Computed values

Within transition-state theory on r2SCAN+rVV10, the reaction Mo(NtBu)2(NMe2)2 → Mo(NtBu)2(NMe2)* + NMe2* (Mo(NtBu)2(NMe2)2 = bis(tert-butylimido)bis(dimethylamido)molybdenum) at a full inhibitor layer of butylphosphonic acid (bound by BuPO3H2 → PC4H10O3* + ½ H2; 5.6 per nm²), less one molecule per cell, on bare (100) face of TiN (A = 1.78 nm², P = 10 Pa) (remark: not checked against measurements; from a constrained structure, not a true saddle; with estimated vibrations) is found to have a log10 of the prefactor of the reaction from the adsorbed state in s⁻¹ (250 °C) of 8.6 and a log10 of the rate constant of the reaction from the adsorbed state in s⁻¹ (250 °C) of -56.1.
Within HSE06 on r2SCAN geometries, a Zn atom (bonded to 5 O; 3.58 Å from the defect) at an O vacancy holding one H (charge +1; as H on metal; the missing O was bonded to 4 Zn; nearest metals Zn at 1.8 Å, Zn at 1.8 Å, Zn at 2.4 Å, Zn at 2.9 Å and Zn at 3.1 Å) in amorphous InZnO_x (In/Zn = 1/5) (remark: such values missed their lab check; a learned potential made the glass) is found to have a quadrupole coupling C_Q of ⁶⁷Zn of 19.7 MHz.
Within HSE06 on r2SCAN geometries, a Ga atom (bonded to 4 O; 3.44 Å from the defect) at an O vacancy holding one H (charge -1; as H on metal; the missing O was bonded to 1 In and 2 Ga; nearest metals Ga at 1.5 Å, In at 1.6 Å, Ga at 2.3 Å, Ga at 3.3 Å and Zn at 3.6 Å) in amorphous indium gallium zinc oxide with an atomic ratio of In:Ga:Zn = 1:4:1 (remark: such values missed their lab check; a learned potential made the glass; metals trap two of the electrons, and in HSE06 such forms are almost never as stable as charge +1; the sign means little, as η is near 1) is found to have a quadrupole coupling C_Q of ⁷¹Ga of 4.5 MHz.
Within ωB97M-V//ωB97X-D3(BJ), the gas-phase dissociative ionization e⁻ + InCpMe → InMe⁺ + Cp + 2 e⁻ (remark: not checked against measurements) is found to have a thermochemical threshold energy at 0 K of 8.56 eV.